Simulation summary

We ran PBEsol on r2SCAN+rVV10 geometries on a substrate-free HfO2 film with a thickness of 8 cation layers, cut parallel to the (101) plane of the polar Pca21 crystal (polar along c, peroxide formed by adding 3 O to each face of the 36 Å² cell) (remark: not checked against measurements) and found that its vacuum level at the polarization's positive face minus that at its negative face is -2.02 eV.